Simulation summary

Crystal & Symmetry & System & Theory & Remark & Result \\
\hline
Li5CuCl6 & P3m1 & neutral Li vacancy (site 3 of 5), 36-atom cell & DFT (PBE) & - & total spin magnetic moment of the cell 1 μB; largest atomic spin magnetic moment 0.244 μB \\
orthorhombic Ta2VCN2 & Amm2, #38 & (010) surface plane, slab thickness = 13.4 Å & DFT-LDA & - & E_surf 3.9 J/m^2 \\
rhombohedral InGaO3 & R-3, #148 & (0001) surface plane, slab thickness = 14.1 Å & DFT (PBEsol) & - & valence band maximum below the vacuum level 6.2 eV \\
monoclinic ordered GaP0.6As0.4 & Cm, #8 & neutral arsenic vacancy (site 1 of 2), 30 atoms per supercell, pure elements as reference & DFT (PBEsol) & doubtful & energy of formation 2.8 eV \\
hexagonal NbO2 & P6_3/mmc, #194 & nanosheet, layer count 1 & PBE+D3(BJ) & - & electronic DOS in a window of about ±0.2 eV centered on the Fermi energy 0.776 states/eV per atom \\
W2MoSi6 & Fmmm & - & optB88-vdW & - & electronic DOS in a window of about ±0.4 eV centered on the Fermi energy 0.133 states/eV per atom \\
rhombohedral ordered Cd0.4Zn0.6Se0.4Te0.6 & R3m, #160 & (11-20) surface plane, slab thickness = 8.7 Å & DFT (PBE) & - & valence band maximum below the vacuum level 5.4 eV \\
cubic MgO & Fm-3m, #225 & phosphorus at the oxygen position, 1-in-16 replacement & DFT (PBEsol) & - & lattice parameter a 4.308 Å; doped-site bond distance d_avg, averaged over the 6 nearest neighbours 2.335 Å; relative change in volume per atom 7.146 % \\